Simulation summary

When Ag3V4S8 (space group Cm) is calculated with DFT (r2SCAN), the rigidity modulus is 28.7 GPa, the Young's modulus is 76.0 GPa, the Poisson coefficient is 0.32, the ρ is 4.65 g/cc, the bulk modulus of elasticity is 71.3 GPa and the universal anisotropic index is 1.6.
We ran r2SCAN+rVV10 on orthorhombic SrSn3Se4 (space group No. 65) and found that its rigidity modulus is 28.4 GPa, its Young's modulus is 72.3 GPa, its Poisson coefficient is 0.27, its ρ is 5.63 g/cc, its bulk modulus of elasticity is 53.1 GPa and its universal anisotropic index is 2.4.
When tetragonal YPt2Ag (space group No. 123) is calculated with DFT (r2SCAN), the rigidity modulus is 58.3 GPa, the Young's modulus is 155 GPa, the Poisson coefficient is 0.33, the ρ is 13.6 g/cc, the bulk modulus of elasticity is 148 GPa and the universal anisotropic index is 0.13.
We ran r2SCAN+rVV10 on monoclinic NbVS4 (space group No. 6) and found that its rigidity modulus is 30.2 GPa, its Young's modulus is 75.0 GPa, its Poisson coefficient is 0.24, its ρ is 4.01 g/cc, its bulk modulus of elasticity is 36.0 GPa and its universal anisotropic index is 5.1.
When hexagonal FePd5 (space group No. 189) is calculated with DFT (r2SCAN), the rigidity modulus is 52.2 GPa, the Young's modulus is 143 GPa, the Poisson coefficient is 0.37, the ρ is 11.1 g/cc, the bulk modulus of elasticity is 185 GPa and the universal anisotropic index is 0.26.
We ran r2SCAN+rVV10 on triclinic CsBi2Br7 (space group No. 2) and found that its rigidity modulus is 7.1 GPa, its Young's modulus is 18.5 GPa, its Poisson coefficient is 0.30, its ρ is 5.15 g/cc, its bulk modulus of elasticity is 15.6 GPa and its universal anisotropic index is 0.16.
We ran r2SCAN+rVV10 on monoclinic Y5AsTe5 (space group No. 12) and found that its rigidity modulus is 35.5 GPa, its Young's modulus is 88.0 GPa, its Poisson coefficient is 0.24, its ρ is 5.77 g/cc, its bulk modulus of elasticity is 55.9 GPa and its universal anisotropic index is 1.2.
We ran DFT (r2SCAN) on tetragonal V4Ru5Pd (space group No. 123) and found that its rigidity modulus is 88.0 GPa, its Young's modulus is 236 GPa, its Poisson coefficient is 0.34, its ρ is 9.90 g/cc, its bulk modulus of elasticity is 244 GPa and its universal anisotropic index is 0.26.
We ran r2SCAN+U on rhombohedral Ni2MnTi3(PO4)6 (space group No. 146) and found that its rigidity modulus is 58.6 GPa, its Young's modulus is 153 GPa, its Poisson coefficient is 0.31, its ρ is 3.38 g/cc, its bulk modulus of elasticity is 132 GPa and its universal anisotropic index is 0.08.
When monoclinic Au2Ga (space group No. 11) is calculated with DFT (r2SCAN), the rigidity modulus is 22.2 GPa, the Young's modulus is 62.3 GPa, the Poisson coefficient is 0.40, the ρ is 14 g/cc, the bulk modulus of elasticity is 98.9 GPa and the universal anisotropic index is 1.5.
When orthorhombic BaAg2AlSe4 (space group No. 23) is calculated with r2SCAN+rVV10, the rigidity modulus is 19.6 GPa, the Young's modulus is 51.8 GPa, the Poisson coefficient is 0.32, the ρ is 5.69 g/cc, the bulk modulus of elasticity is 46.6 GPa and the universal anisotropic index is 0.40.
We ran DFT (r2SCAN) on tetragonal MgPd5Se (space group No. 123) and found that its rigidity modulus is 50.0 GPa, its Young's modulus is 134 GPa, its Poisson coefficient is 0.34, its ρ is 9.44 g/cc, its bulk modulus of elasticity is 140 GPa and its universal anisotropic index is 0.38.
When monoclinic C4H10CdN6OS2 (space group No. 13) is calculated with r2SCAN+rVV10, the rigidity modulus is 7.1 GPa, the Young's modulus is 18.8 GPa, the Poisson coefficient is 0.32, the ρ is 2.07 g/cc, the bulk modulus of elasticity is 15.8 GPa and the universal anisotropic index is 1.1.
We ran DFT (r2SCAN) on Pt5InAs (space group P4/mmm) and found that its rigidity modulus is 66.0 GPa, its Young's modulus is 179 GPa, its Poisson coefficient is 0.36, its ρ is 16.8 g/cc, its bulk modulus of elasticity is 210 GPa and its universal anisotropic index is 0.35.
We ran DFT (r2SCAN) on rhombohedral Ba3Au2Al7 (space group No. 166) and found that its rigidity modulus is 33.6 GPa, its Young's modulus is 83.8 GPa, its Poisson coefficient is 0.25, its ρ is 5.84 g/cc, its bulk modulus of elasticity is 54.9 GPa and its universal anisotropic index is 0.13.
We ran DFT (r2SCAN) on tetragonal La2Sc2CSb2 (space group No. 139) and found that its rigidity modulus is 44.8 GPa, its Young's modulus is 112 GPa, its Poisson coefficient is 0.25, its ρ is 5.93 g/cc, its bulk modulus of elasticity is 74.0 GPa and its universal anisotropic index is 1.0.
When LaFeO2(O2) (space group P-1) is calculated with r2SCAN+U, the rigidity modulus is 45.0 GPa, the Young's modulus is 119 GPa, the Poisson coefficient is 0.33, the ρ is 5.52 g/cc, the bulk modulus of elasticity is 111 GPa and the universal anisotropic index is 1.1.
When rhombohedral Mg2Pt3As (space group No. 166) is calculated with DFT (r2SCAN), the rigidity modulus is 60.0 GPa, the Young's modulus is 159 GPa, the Poisson coefficient is 0.33, the ρ is 11.7 g/cc, the bulk modulus of elasticity is 153 GPa and the universal anisotropic index is 0.84.
We ran DFT (r2SCAN) on monoclinic LaNb3O9 (space group No. 11) and found that its rigidity modulus is 78.3 GPa, its Young's modulus is 196 GPa, its Poisson coefficient is 0.25, its ρ is 5.46 g/cc, its bulk modulus of elasticity is 132 GPa and its universal anisotropic index is 0.69.
We ran DFT (r2SCAN) on Pd2PtZn4 (space group Cmmm) and found that its rigidity modulus is 43.3 GPa, its Young's modulus is 118 GPa, its Poisson coefficient is 0.36, its ρ is 10.4 g/cc, its bulk modulus of elasticity is 140 GPa and its universal anisotropic index is 1.8.
When tetragonal CaHfAu4 (space group No. 123) is calculated with DFT (r2SCAN), the rigidity modulus is 40.7 GPa, the Young's modulus is 109 GPa, the Poisson coefficient is 0.34, the ρ is 14.3 g/cc, the bulk modulus of elasticity is 113 GPa and the universal anisotropic index is 1.5.
When B2 europium(II) selenide is calculated with r2SCAN+rVV10, the rigidity modulus is 21.4 GPa, the Young's modulus is 56.7 GPa, the Poisson coefficient is 0.32, the ρ is 7.53 g/cc, the bulk modulus of elasticity is 53.9 GPa and the universal anisotropic index is 7.6. When EuSe (Fm-3m) is measured, the bulk modulus is 52 GPa (298 K). When EuSe (halite, Fm-3m) is measured, the density is 6.45 g/cm³.
When cubic CaCuAgIn (space group No. 216) is calculated with DFT (r2SCAN), the rigidity modulus is 15.8 GPa, the Young's modulus is 43.9 GPa, the Poisson coefficient is 0.39, the ρ is 6.78 g/cc, the bulk modulus of elasticity is 64.9 GPa and the universal anisotropic index is 0.03.
We ran DFT (r2SCAN) on hexagonal Ba3Sr3In2Ga (space group No. 189) and found that its rigidity modulus is 8.1 GPa, its Young's modulus is 21.3 GPa, its Poisson coefficient is 0.32, its ρ is 4.28 g/cc, its bulk modulus of elasticity is 19.2 GPa and its universal anisotropic index is 0.90.